First-principles data

- non-crystalline Ga-Zn oxide of metal composition Ga:Zn = 1:2, Zn atom (bonded to 4 O; 2.37 Å from the defect) at interstitial H (charge +1; as a hydroxyl; nearest metals Zn at 2.4 Å, Ga at 2.4 Å, Zn at 2.5 Å, Zn at 2.7 Å and Ga at 2.9 Å): r²SCAN (remark: not checked against measurements; a learned potential made the glass; without the cell's charged background, about 0.2 eV higher per unit of positive charge; with the core hole its sign may differ) Zn 1s binding energy shift without final-state effects, relative to the Zn average in the defect-free film -0.29 eV, Zn 1s binding energy shift without final-state effects, relative to the same atom in the absence of the defect 0.07 eV
- non-crystalline Ga-Zn oxide of metal composition Ga:Zn = 1:1, Zn atom (bonded to 4 O; 3.79 Å from the defect) at interstitial H (charge +1; as a hydroxyl; nearest metals Zn at 2.2 Å, Ga at 2.3 Å, Zn at 2.4 Å, Zn at 2.6 Å and Ga at 2.6 Å): r²SCAN (remark: not checked against measurements; a learned potential made the glass; without the cell's charged background, about 0.2 eV higher per unit of positive charge; with the core hole its sign may differ) Zn 1s binding energy shift without final-state effects, relative to the Zn average in the defect-free film 0.10 eV, Zn 1s binding energy shift without final-state effects, relative to the same atom in the absence of the defect 0.15 eV